{"compound": "AuK2AsI6", "space_group": "R3, rhombohedral", "method": "r2SCAN+rVV10", "mean Bader charge on potassium atoms [e]": 0.85, "mean Bader charge on gold atoms [e]": -0.03, "mean Bader charge on arsenic atoms [e]": 0.63, "mean Bader charge on iodine atoms [e]": -0.38}
{"compound": "Ca2SrF6", "space_group": "I4/mmm, tetragonal", "method": "r2SCAN", "mean Bader charge on strontium atoms [e]": 1.71, "mean Bader charge on calcium atoms [e]": 1.70, "mean Bader charge on fluorine atoms [e]": -0.85}
{"compound": "CaMgIn5", "space_group": "P4/mmm", "method": "r2SCAN", "mean Bader charge on calcium atoms [e]": 1.31, "mean Bader charge on magnesium atoms [e]": 1.49, "mean Bader charge on indium atoms [e]": -0.56}
{"compound": "(TeCl3)(AsF6)", "space_group": "P21/c", "method": "r2SCAN+rVV10", "mean Bader charge on arsenic atoms [e]": 3.25, "mean Bader charge on tellurium atoms [e]": 2.03, "mean Bader charge on chlorine atoms [e]": -0.37, "mean Bader charge on fluorine atoms [e]": -0.70}
{"compound": "FeNaK2H6", "space_group": "C2/c, monoclinic", "method": "r2SCAN", "mean Bader charge on potassium atoms [e]": 0.79, "mean Bader charge on sodium atoms [e]": 0.84, "mean Bader charge on iron atoms [e]": 0.76, "mean Bader charge on hydrogen atoms [e]": -0.53}
{"compound": "ZnEuGe", "space_group": "P63/mmc, hexagonal", "method": "r2SCAN", "mean Bader charge on europium atoms [e]": 1.35, "mean Bader charge on zinc atoms [e]": -0.16, "mean Bader charge on germanium atoms [e]": -1.18}
{"compound": "ErRuGe", "space_group": "Pnma", "method": "r2SCAN", "mean Bader charge on erbium atoms [e]": 1.54, "mean Bader charge on ruthenium atoms [e]": -1.02, "mean Bader charge on germanium atoms [e]": -0.53}
{"compound": "Fe2AlGe", "space_group": "Fm-3m", "method": "r2SCAN", "mean Bader charge on iron atoms [e]": -0.84, "mean Bader charge on aluminum atoms [e]": 1.99, "mean Bader charge on germanium atoms [e]": -0.31}
{"compound": "Mo5V6Sb", "space_group": "Immm, orthorhombic", "method": "r2SCAN", "mean Bader charge on vanadium atoms [e]": 0.67, "mean Bader charge on molybdenum atoms [e]": -0.60, "mean Bader charge on antimony atoms [e]": -1.01}
{"compound": "Ga3Co8Mn4Si", "space_group": "R-3m, rhombohedral", "method": "r2SCAN", "mean Bader charge on manganese atoms [e]": 0.55, "mean Bader charge on cobalt atoms [e]": -0.38, "mean Bader charge on gallium atoms [e]": 0.21, "mean Bader charge on silicon atoms [e]": 0.16}
{"compound": "CaY2GaO", "space_group": "P4/mmm", "method": "r2SCAN", "mean Bader charge on calcium atoms [e]": 1.24, "mean Bader charge on yttrium atoms [e]": 1.38, "mean Bader charge on gallium atoms [e]": -2.43, "mean Bader charge on oxygen atoms [e]": -1.58}
{"compound": "Zn4AgIr", "space_group": "C2/m, monoclinic", "method": "r2SCAN", "mean Bader charge on iridium atoms [e]": -0.96, "mean Bader charge on silver atoms [e]": -0.32, "mean Bader charge on zinc atoms [e]": 0.32}
{"compound": "ZnPt6Rh", "space_group": "P4/mmm, tetragonal", "method": "r2SCAN", "mean Bader charge on rhodium atoms [e]": 0.32, "mean Bader charge on platinum atoms [e]": -0.19, "mean Bader charge on zinc atoms [e]": 0.80}
{"compound": "AlAu", "space_group": "Pnma, orthorhombic", "method": "r2SCAN", "mean Bader charge on gold atoms [e]": -1.88, "mean Bader charge on aluminum atoms [e]": 1.88}
{"compound": "Ir2MnHf3", "space_group": "P4/mmm, tetragonal", "method": "r2SCAN", "mean Bader charge on hafnium atoms [e]": 1.57, "mean Bader charge on manganese atoms [e]": -1.04, "mean Bader charge on iridium atoms [e]": -1.83}
{"compound": "TiCuBi2S5", "space_group": "Cmc21, orthorhombic", "method": "r2SCAN+rVV10", "mean Bader charge on bismuth atoms [e]": 1.25, "mean Bader charge on copper atoms [e]": 0.51, "mean Bader charge on titanium atoms [e]": 1.76, "mean Bader charge on sulfur atoms [e]": -0.96}
{"compound": "AuSc5", "space_group": "C2/m, monoclinic", "method": "r2SCAN", "mean Bader charge on gold atoms [e]": -2.50}
{"compound": "PaCa2Tl3S6", "space_group": "C2/m, monoclinic", "method": "r2SCAN+rVV10", "mean Bader charge on thallium atoms [e]": 0.61, "mean Bader charge on calcium atoms [e]": 1.52, "mean Bader charge on protactinium atoms [e]": 2.33, "mean Bader charge on sulfur atoms [e]": -1.20}
{"compound": "Cr5Mo3", "space_group": "Cmmm, orthorhombic", "method": "r2SCAN", "mean Bader charge on molybdenum atoms [e]": -0.30, "mean Bader charge on chromium atoms [e]": 0.18}
{"compound": "Ba2AcIrO6", "space_group": "C2/m", "method": "r2SCAN", "mean Bader charge on barium atoms [e]": 1.57, "mean Bader charge on actinium atoms [e]": 2.20, "mean Bader charge on iridium atoms [e]": 2.07, "mean Bader charge on oxygen atoms [e]": -1.24}
{"compound": "Pd5Si", "space_group": "C2/m", "method": "r2SCAN", "mean Bader charge on palladium atoms [e]": -0.20, "mean Bader charge on silicon atoms [e]": 1.01}
{"compound": "Mo4Ti2Ge3C3", "space_group": "C2/c, monoclinic", "method": "r2SCAN", "mean Bader charge on titanium atoms [e]": 1.53, "mean Bader charge on molybdenum atoms [e]": 0.97, "mean Bader charge on germanium atoms [e]": -0.69, "mean Bader charge on carbon atoms [e]": -1.63}
{"compound": "ordered CaRuSn0.5Si0.5", "space_group": "P4mm, tetragonal", "method": "r2SCAN", "mean Bader charge on calcium atoms [e]": 1.36, "mean Bader charge on ruthenium atoms [e]": -0.98, "mean Bader charge on tin atoms [e]": -0.59, "mean Bader charge on silicon atoms [e]": -0.17}
{"compound": "InRhBa", "space_group": "P21/c, monoclinic", "method": "r2SCAN", "mean Bader charge on barium atoms [e]": 1.20, "mean Bader charge on rhodium atoms [e]": -1.09, "mean Bader charge on indium atoms [e]": -0.11}